formula	case	method	remark	result
amorphous In-Ga-Zn oxide (In:Ga:Zn = 4:2:3)	nearest metal to an H on metal at an O vacancy holding one H (charge +1)	HSE06 ΔSCF on r2SCAN geometries	not checked against measurements; a learned potential made the glass; without the cell's charged background, about 0.2 eV higher per unit of positive charge	mean shift in In 3d core-electron binding energy (ΔCEBE) across 7 sites where the atom is indium, measured from that element's average in the defect-free film 0.17 eV; ΔEB(In 3d) relative to the In average in the defect-free film (minimum of 7 In sites) -0.30 eV; maximum ΔEB(In 3d) over 7 In-occupied sites, referenced to the mean for In in the defect-free film 0.71 eV; In 3d XPS binding energy shift from the indium average of the defect-free film, mean of the 4 sites coordinated to 4 O and 1 H 0.32 eV; In 3d XPS binding energy shift from the indium average of the defect-free film, mean of the 3 sites coordinated to 5 O and 1 H -0.02 eV
amorphous InGaZnO4 (cooled at 3 K/ps)	In atom (with a share of the trapped electrons; neighbours O at 2.10, 2.19, 2.22 and 2.27 Å; nearest metal Ga at 2.71 Å; 1.64 Å from the defect) at an O vacancy holding one H (charge -1; as H on metal; the missing O was bonded to 1 In and 2 Ga; nearest metals Ga at 1.6 Å, In at 1.6 Å, Ga at 2.2 Å, In at 3.1 Å and Ga at 3.6 Å)	r2SCAN ΔSCF	not checked against measurements; a learned potential made the glass; metals trap two of the electrons, and in HSE06 such forms are almost never as stable as charge +1; without the cell's charged background, about 0.2 eV higher per unit of positive charge	EB(In 3d) − ⟨EB(In 3d, defect-free film)⟩ -0.59 eV